| Crystal | Case | Theory | Remark | Ti 2p3/2 BE shift from the substrate signal [eV] |
|---|---|---|---|---|
| hydroxylated anatase TiO2(001), with 4.7 terminal OH per nm² | Ti atom (in Cl3Ti; bonded to 3 Cl, and to 2 O of the surface) of the adsorbed product of the step O-H* + TiCl4 → O-TiCl3* + HCl, coverage 0.78 per nm² | HSE06 ΔSCF on r2SCAN+rVV10 geometries | its lab check passed, but had no case like this; the real surface's full reconstruction is left out; the product may have lower forms; less sure for a transition metal in a compound | -0.65 |